Formula	Case	Functional	Remark	log10 of the reactive sticking probability at 300 °C, assuming no blocking by the layer
CH₃CH(CH₃)OH(a) → CH₃C(CH₃)OH(a) + H(a) on Ru(0001) precovered with 1.3 2,4-dimethylpentadienyl/nm²	1.59 nm² cell, dmpd: 2,4-dimethylpentadienyl	harmonic transition-state theory on optB88-vdW//rev-vdW-DF2	the same calculation in rev-vdW-DF2 missed its lab check on clean surfaces' barriers; any barrier to entering the layer is left out; may be too fast, as any rise to the separated fragments isn't counted	-4.1